{"compound": "alpha-quartz SiO₂", "space_group": "P3₂21, #154", "system": "carbon–sulfur defect pair (CO–SO), charge +1, C1 symmetry, local vibrational mode: the only one, in a phonon gap", "method": "HSE06 at r2SCAN's lattice", "remark": "its lab check passed, but had no case like this", "harmonic vibrational frequency [cm^-1]": 972}
{"compound": "2H-WSe₂", "system": "chlorine–vacancy defect pair (ClSe–VSe), 2H phase, at the experimental lattice parameters, q = -1", "method": "r²SCAN", "remark": "such values missed their lab check, which had only other elements", "mean initial-state W 4f binding energy shift of 2 atoms at 1.7 Å from the defect centre, relative to the pristine crystal [eV]": -0.49, "W 4f E_B(defective) − E_B(pristine) in the initial-state picture for an atom 1.8 Å from the defect centre [eV]": -0.70, "mean initial-state Se 3d binding energy shift of 2 atoms at 3.5 Å from the defect centre, relative to the pristine crystal [eV]": -0.46, "average initial-state Se 3d core-level shift (CLS, binding-energy scale) from pristine bulk for 2 atoms in the shell 3.6 Å from the defect center, lower in value of the shell's 2 environments [eV]": -0.47, "average initial-state Se 3d core-level shift (CLS, binding-energy scale) from pristine bulk for 2 atoms in the shell 3.6 Å from the defect center, higher in value of the shell's 2 environments [eV]": -0.37, "average initial-state Se 3d core-level shift (CLS, binding-energy scale) from pristine bulk for 4 atoms in the shell 3.7 Å from the defect center, lower in value of the shell's 2 environments [eV]": -0.34}
{"compound": "SiH₂Cl₂* → SiHCl₂* + H* on Co/Si-terminated CoSi(100)", "method": "RPBE//rev-vdW-DF2", "remark": "it probably has a faster way to split", "intrinsic activation energy of the surface step, from the adsorbed reactant [eV]": 0.32, "E_TS − E(gas-phase reactant) [eV]": -0.40}
{"compound": "an adlayer of atomic F on Ru(0001)", "system": "1.02 nm² cell", "method": "rev-vdW-DF2", "remark": "at best metastable in rev-vdW-DF2; a forced packing, past saturation", "work function at a coverage of 21.6 per nm² [eV]": 8.57, "mean atoms-in-molecules (Bader) net charge per adsorbate at 21.6 per square nanometre [e]": -0.45}
{"compound": "amorphous indium gallium oxide with an atomic In:Ga ratio of 1:1", "system": "metal with a share of the trapped electrons at an O vacancy holding one H (charge -1; with two electrons trapped on metals)", "method": "LAK ΔSCF on r2SCAN geometries", "remark": "not checked against measurements; a learned potential made the glass; without the cell's charged background, about 0.2 eV higher per unit of positive charge; some sites may ionize in a larger cell; most sites are probably less stable than at charge +1", "ΔE_B(In 3d) relative to the In average in the defect-free film (mean of the 4 sites coordinated to 4 O) [eV]": -0.70, "ΔE_B(In 3d) relative to the In average in the defect-free film (mean of the 4 sites coordinated to 5 O) [eV]": -0.48}
{"compound": "splitting of chemisorbed CH₂N into adsorbed HCN and a hydrogen adatom on Si-terminated NbSi₂(101̄2)", "method": "harmonic transition-state theory on optB88-vdW//rev-vdW-DF2", "remark": "the same calculation in rev-vdW-DF2 missed its lab check on barriers; the surface itself rearranges", "log10 k_fwd (s⁻¹) at 200 °C": -0.3, "log10 k_fwd (s⁻¹) at 300 °C": 2.1, "log10 k_fwd (s⁻¹) at 400 °C": 3.7}
{"compound": "clean (001) surface of monoclinic HfO₂", "system": "ordered monolayer of the phosphonic acid C11H25O3P (R-PO(OH)2 → RPO3H* + H*, R = undecyl, H* on a surface anion), surface density 3.79 molecules per nm², 1 in each cell", "method": "r2SCAN+rVV10 on rev-vdW-DF2 geometries", "remark": "this kind of calculation missed its lab check; such changes were mostly too negative; includes a rearrangement of the surface", "surface-dipole contribution to the work function change on coating (vacuum-level step, no band bending) [eV]": -1.49}
{"compound": "the gas-phase dissociation SiI(OMe)2 → Si(OMe)2 + I", "method": "r2SCAN-D4//ωB97X-D3(BJ)", "remark": "not checked against measurements", "0 K bond dissociation energy [eV]": 1.63}
{"compound": "cuprite Cu₂O", "system": "hydrogen–hydrogen defect pair (Hᵢ–Hᵢ), lowest-energy configuration for each charge state", "method": "HSE06", "remark": "not checked against measurements", "(+1/0) donor level above the valence band [eV]": 0.28, "pressure coefficient of ε(+1/0) − E_V [meV/GPa]": -5, "pressure dependence of the (+1/0) level depth below E_C, d(E_C − E_T)/dP [meV/GPa]": 29}
{"compound": "gaseous tetrakis(trifluorophosphine)platinum (Pt(PF3)4)", "system": "F atom (bonded to P; one of 12 alike), isolated molecule", "method": "PBEsol ΔSCF on r2SCAN+rVV10 geometries", "remark": "its lab check passed, but lacked some of these elements", "F 1s core-electron binding energy (CEBE) relative to vacuum after calibration to a single measured line [eV]": 693.79, "chemical shift ΔE_b of the fluorine 1s binding energy relative to fluorine bonded to hydrogen in HF vapour [eV]": -0.51}
{"compound": "polar orthorhombic (Pca21) ZrO2 with Y on 12.5% of the cation sites and compensating vacancies on 3.12% of the O sites, with the dopants filling adjacent cation planes in turn, normal to the polar phase's b axis", "system": "stress-free, Zr28Y4O62 cell, single domain, axis 1 the long one and 3 along the polarization as counted from fluorite", "method": "LDA", "remark": "not checked against measurements; the polar phase is strongly distorted; functionals disagree widely", "piezoelectric modulus e33 [C/m²]": 1.37}
{"compound": "chlorine-passivated Si(100)-2×1 surface with a single Cl on every dimer atom", "system": "N atom (in C8H24N4Zr; bonded to 2 C and Zr, and to Si of the surface) of reacted Zr(NMe2)4 (split into C6H18ClN3Zr (with Cl from the slab, with no bond to the surface) and C2H6N (on Si)), 0.85 nm⁻² coverage", "method": "r2SCAN ΔSCF on r2SCAN+rVV10 geometries", "remark": "its lab check passed, but had no case like this; other products may be lower", "N 1s core-electron binding energy (CEBE) from the adsorbate-free substrate's vacuum level on a scale anchored to one measured line [eV]": 404.02}
{"compound": "[TiO(H₂O)₅]²⁺(aq) + C₃H₄O₄(aq) ⇌ [TiO(C₃H₄O₄)(H₂O)₄]²⁺(aq) + H₂O", "system": "ligand, in any protonation state: malonate", "method": "ωB97M-V/SMD//B3LYP-D4 with 12 explicit outer waters plus a DLPNO-CCSD(T) correction found without them", "remark": "not checked against measurements, and ωB97M-V/SMD's mean absolute error on binding constants is 1.8 log units", "logarithmic equilibrium constant log K at 25 °C": -0.8}
{"compound": "gaseous HfCp2(NH2)", "system": "name: amidobis(cyclopentadienyl)hafnium", "method": "ωB97M-V//ωB97X-D3(BJ)", "remark": "not checked against measurements", "vertical ionization potential [eV]": 5.29, "adiabatic ionization energy [eV]": 5.27}
{"compound": "4H-SiC", "system": "oxygen-on-carbon substitution (OC), 4H polytype, charge +1, spin 1/2, on the hexagonal site of C, about Cs symmetry, nucleus: Si with 4 C at 1.88 to 1.89 Å, 3.09 Å from the atom with the most spin, mean of 2 alike", "method": "PBEsol on HSE06 geometries", "remark": "the isotropic part lacks core polarization", "isotropic HFCC of ²⁹Si [MHz]": -36.7, "anisotropic HF interaction constant b for ²⁹Si (defined by A∥ = a + 2b) [MHz]": -1.22}
{"compound": "gas-phase EI fragmentation pathway Ru(CO)₄(OH₂) + e⁻ → [Ru(CO)₄]⁺ + H₂O + 2e⁻", "method": "ωB97M-V//ωB97X-D3(BJ)", "remark": "not checked against measurements", "thermochemical onset at 0 K [eV]": 7.46}